Calculations on a GaN channel with an a-Si<sub>0.7</sub>Mg<sub>0.3</sub>O<sub>1.7</sub> dielectric with dielectric-dependent PBE0 (remark: a learned potential made the glass) yield a calculated insulator gap of 8.444 eV.

Calculations on a 4H-SiC channel with an a-Ta<sub>0.9</sub>Sn<sub>0.1</sub>O<sub>2.45</sub> dielectric with dielectric-dependent PBE0 (remark: a learned potential made the glass) yield a calculated insulator gap of 5.657 eV.

Calculations on a 4H-SiC channel with an a-LaNbO<sub>4</sub> dielectric with dielectric-dependent PBE0 (remark: a learned potential made the glass) yield a calculated insulator gap of 5.361 eV.

With dielectric-dependent PBE0, we obtain for a 4H-SiC channel with an a-AlSmO<sub>3</sub> dielectric (remark: a learned potential made the glass; 4f levels left out) a calculated insulator gap of 6.228 eV.

With dielectric-dependent PBE0, we obtain for a 4H-SiC channel with an a-Ga<sub>0.6</sub>Al<sub>0.4</sub>O<sub>1.5</sub> dielectric (remark: a learned potential made the glass) a calculated insulator gap of 5.384 eV.

With dielectric-dependent PBE0, we obtain for a GaN channel with an a-Nb<sub>2</sub>Si<sub>2</sub>O<sub>9</sub> dielectric (remark: a learned potential made the glass) a calculated insulator gap of 6.693 eV.

Calculations on a Ga<sub>2</sub>AsP channel with an a-SiO<sub>2</sub> dielectric with dielectric-dependent PBE0 (remark: a learned potential made the glass; this method failed its lab check) yield a calculated insulator gap of 9.830 eV.

Calculations on a GaN channel with an a-Be<sub>0.7</sub>Zr<sub>0.3</sub>O<sub>1.3</sub> dielectric with dielectric-dependent PBE0 (remark: a learned potential made the glass) yield a calculated insulator gap of 6.551 eV.

With dielectric-dependent PBE0, we obtain for a GaAs channel with an a-Lu<sub>0.8</sub>Si<sub>0.2</sub>O<sub>1.6</sub> dielectric (remark: a learned potential made the glass; this method failed its lab check) a calculated insulator gap of 6.092 eV.

With dielectric-dependent PBE0, we obtain for a GaN channel with an a-Ti<sub>0.9</sub>Dy<sub>0.1</sub>O<sub>1.95</sub> dielectric (remark: a learned potential made the glass; 4f levels left out) a calculated insulator gap of 4.556 eV.

With dielectric-dependent PBE0, we obtain for an InSb channel with an a-Ti<sub>0.7</sub>Zr<sub>0.3</sub>O<sub>2</sub> dielectric (remark: a learned potential made the glass; this method failed its lab check) a calculated insulator gap of 4.610 eV.

Calculations on an InGaAs<sub>2</sub> channel with an a-TiO<sub>2</sub> dielectric with dielectric-dependent PBE0 (remark: a learned potential made the glass; this method failed its lab check) yield a calculated insulator gap of 4.660 eV.

Calculations on a GaN channel with an a-Si<sub>0.7</sub>Ta<sub>0.3</sub>O<sub>2.15</sub> dielectric with dielectric-dependent PBE0 (remark: a learned potential made the glass) yield a calculated insulator gap of 8.036 eV.

Calculations on a GaN channel with an a-Sc<sub>0.9</sub>Nd<sub>0.1</sub>O<sub>1.29</sub>N<sub>0.14</sub> dielectric with dielectric-dependent PBE0 (remark: a learned potential made the glass; 4f levels left out) yield a calculated insulator gap of 4.751 eV.

With dielectric-dependent PBE0, we obtain for a 4H-SiC channel with an a-Ti<sub>0.8</sub>Sr<sub>0.2</sub>O<sub>1.8</sub> dielectric (remark: a learned potential made the glass) a calculated insulator gap of 4.986 eV.

With dielectric-dependent PBE0, we obtain for a GaN channel with an a-Si<sub>0.9</sub>Nd<sub>0.1</sub>O<sub>1.95</sub> dielectric (remark: a learned potential made the glass; 4f levels left out) a calculated insulator gap of 8.704 eV.

With dielectric-dependent PBE0, we obtain for a 4H-SiC channel with an a-Sc<sub>0.9</sub>Ca<sub>0.1</sub>O<sub>1.45</sub> dielectric (remark: a learned potential made the glass) a calculated insulator gap of 6.071 eV.

With dielectric-dependent PBE0, we obtain for amorphous Y0.9B0.1O1.5 on 4H-SiC (remark: a learned potential made the glass) a calculated insulator gap of 5.947 eV.

Calculations on a ML MoS<sub>2</sub> channel with an a-Hf<sub>2</sub>Ta<sub>2</sub>O<sub>9</sub> dielectric with dielectric-dependent PBE0 (remark: a learned potential made the glass; this method failed its lab check) yield a calculated insulator gap of 5.878 eV.

Calculations on a Ge<sub>7</sub>Sn channel with an a-Ge<sub>0.7</sub>Si<sub>0.3</sub>O<sub>2</sub> dielectric with dielectric-dependent PBE0 (remark: a learned potential made the glass; this method failed its lab check) yield a calculated insulator gap of 7.447 eV.

Calculations on amorphous Ge0.9Ta0.1O2.05 on 4H-SiC with dielectric-dependent PBE0 (remark: a learned potential made the glass) yield a calculated insulator gap of 6.635 eV.

Calculations on amorphous Si0.8Mg0.2O1.8 on GaN with dielectric-dependent PBE0 (remark: a learned potential made the glass) yield a calculated insulator gap of 8.707 eV.

Calculations on a GaN channel with an a-Lu<sub>0.9</sub>Ti<sub>0.1</sub>O<sub>1.55</sub> dielectric with dielectric-dependent PBE0 (remark: a learned potential made the glass) yield a calculated insulator gap of 5.665 eV.

Calculations on a ML MoS<sub>2</sub> channel with an a-Mg<sub>0.9</sub>Ba<sub>0.1</sub>O dielectric with dielectric-dependent PBE0 (remark: a learned potential made the glass; this method failed its lab check) yield a calculated insulator gap of 5.518 eV.